Simulation summary

With collision-limit rate theory on PBE0-D3(BJ)//ωB97X-D3(BJ), we obtain for the gas-phase ligand exchange ScCp3 + AlH3 → ScHCp2 + AlH2Cp (remark: not checked against measurements; no saddle was found, and the real rate may be far lower; the pair may be trapped as a complex) a log10 of an upper bound on the high-pressure-limit rate coefficient in cm³ molecule⁻¹ s⁻¹ at 100 °C of -9.7, a log10 of an upper bound on the high-pressure-limit rate coefficient in cm³ molecule⁻¹ s⁻¹ at 200 °C of -9.4, a log10 of an upper bound on the high-pressure-limit rate coefficient in cm³ molecule⁻¹ s⁻¹ at 300 °C of -9.3 and a log10 of an upper bound on the high-pressure-limit rate coefficient in cm³ molecule⁻¹ s⁻¹ at 400 °C of -9.3.
With collision-limit rate theory on CCSD(T)//ωB97X-D3(BJ), we obtain for the gas-phase ligand exchange ZnCl2 + BH3 → ZnHCl + BH2Cl (remark: not checked against measurements; no saddle was found, and the real rate may be far lower) a log10 of an upper bound on the high-pressure-limit rate coefficient in cm³ molecule⁻¹ s⁻¹ at 100 °C of -11.1, a log10 of an upper bound on the high-pressure-limit rate coefficient in cm³ molecule⁻¹ s⁻¹ at 200 °C of -10.5, a log10 of an upper bound on the high-pressure-limit rate coefficient in cm³ molecule⁻¹ s⁻¹ at 300 °C of -10.1 and a log10 of an upper bound on the high-pressure-limit rate coefficient in cm³ molecule⁻¹ s⁻¹ at 400 °C of -9.8.
With collision-limit rate theory on ωB97M-V//ωB97X-D3(BJ), we obtain for the protolysis reaction Al(CH₃)₂Cl(g) + HN(CH₃)₂(g) → Al(N(CH₃)₂)(CH₃)₂(g) + HCl(g) (remark: this method missed its lab check on rates; no saddle was found, and the real rate may be far lower; the pair may be trapped as a complex) a log10 of an upper bound on the high-pressure-limit rate coefficient in cm³ molecule⁻¹ s⁻¹ at 100 °C of -21.5, a log10 of an upper bound on the high-pressure-limit rate coefficient in cm³ molecule⁻¹ s⁻¹ at 200 °C of -19.2, a log10 of an upper bound on the high-pressure-limit rate coefficient in cm³ molecule⁻¹ s⁻¹ at 300 °C of -17.7 and a log10 of an upper bound on the high-pressure-limit rate coefficient in cm³ molecule⁻¹ s⁻¹ at 400 °C of -16.7.
With collision-limit rate theory on CCSD(T)//ωB97X-D3(BJ), we obtain for gas-phase ligand exchange between CuI and Zn(C₂H₅)₂ to form Cu(C₂H₅) and Zn(C₂H₅)I (remark: not checked against measurements; no saddle was found, and the real rate may be far lower) a log10 of an upper bound on the high-pressure-limit rate coefficient in cm³ molecule⁻¹ s⁻¹ at 100 °C of -10.0, a log10 of an upper bound on the high-pressure-limit rate coefficient in cm³ molecule⁻¹ s⁻¹ at 200 °C of -9.9, a log10 of an upper bound on the high-pressure-limit rate coefficient in cm³ molecule⁻¹ s⁻¹ at 300 °C of -9.8 and a log10 of an upper bound on the high-pressure-limit rate coefficient in cm³ molecule⁻¹ s⁻¹ at 400 °C of -9.7.